DFT results

r2SCAN meta-GGA run on tetragonal Sc₂Ir₅SiB₂ (100) (#127), terminated by B over Ir and, on the other side, terminated by Sc over Ir finished: mean surface energy = 2.53 J/m², mean tensile surface stress averaged over directions = 3.3 N/m
r²SCAN with HSE06 band edges run on rhombohedral CaSi(BO₃)₂ (#148), Ho-on-Ca substitution (Ho_Ca) finished: emission width at 300 K (hole capture at charge 0) = 1.09 eV
r²SCAN with HSE06 band edges run on pectolite (NaCa₂Si₃O₈(OH)), vacant Si site (Va_Si), 2i site at (0.15, 0.55, 0.78) finished: transition level above valence band (-1/-2) = 3.05 eV, transition level below conduction band (-1/-2) = 3.71 eV, transition level above valence band (-2/-4) = 4.13 eV, transition level below conduction band (-2/-4) = 2.63 eV
r2SCAN meta-GGA run on NiAs-type CoSe (#194) finished: energy of formation = -0.2 eV per atom [experimental value: formation enthalpy = -14.6 kcal/mol (298 K)]
r2SCAN meta-GGA run on hexagonal V₂N (101̄0), terminated by a half-occupied layer of V₂N over V₂N finished: work function = 3.4 eV
r²SCAN with HSE06 band edges run on hexagonal BaAl(BO₃)F₂ (#190), Si-on-B substitution (Si_B) (remark: further charges may be stable) finished: zero phonon line (hole capture at charge -1) = 5.81 eV, relaxation energy (hole capture at charge -1) = 1.65 eV, mean phonon energy (hole capture at charge -1) = 71 meV, lower bound on the Huang Rhys factor (hole capture at charge -1) = 23.3, classical barrier to nonradiative capture (hole capture at charge -1) = 2.63 eV, emission peak if radiative (hole capture at charge -1) = 4.16 eV
HSE06 hybrid DFT run on orthorhombic HgZnS₂ (110) (#26), terminated by HgZnS₂ over HgZnS₂, from the bulk band edges finished: electron affinity = 4.8 eV
r²SCAN with HSE06 band edges run on orthorhombic PtF₄ (#43), Li interstitial defect (Liᵢ), defect formation energy minimized over growth conditions finished: formation energy with Fermi level in mid gap = 0.40 eV